Calculated properties

| Crystal | Symmetry | Case | Theory | Remark | Result |
|---|---|---|---|---|---|
| wurtzite AlN | P63mc | Ca on Al's site next to Y on Al's site, charge +1, spin 1, about Cs symmetry, nucleus: N with 4 Al at 1.86 to 1.90 Å, 2.79 Å from the atom with the most spin, mean of 2 alike | DD-PBE0 on HSE06 geometries | the sign means little, as η is near 1 | quadrupole coupling eQVzz/h of ¹⁴N 0.14 MHz |
| c-BN | - | sulfur-vacancy pair (S<sub>N</sub>–V<sub>B</sub>), charge -1, spin 1/2, about C3v symmetry, nucleus: N with 3 B at 1.49 to 1.51 Å, 2.35 Å from the atom with the most spin, mean of 3 alike | r²SCAN on HSE06 geometries | - | quadrupole coupling eQVzz/h of ¹⁴N -2.05 MHz; net spin on the atom (in its Voronoi cell) 0.158 electrons |
| wurtzite GaN | P63mc | Ca on Ga's site next to Fe on Ga's site, charge -1, spin 5/2, about Cs symmetry, nucleus: N with 1 Fe at 1.89 Å, 2 Ga at 1.89 to 1.90 Å and 1 Ca at 2.23 Å, 1.89 Å from the atom with the most spin | r²SCAN on HSE06 geometries | - | quadrupole coupling eQVzz/h of ¹⁴N -1.87 MHz; net spin on the atom (in its Voronoi cell) 0.271 electrons |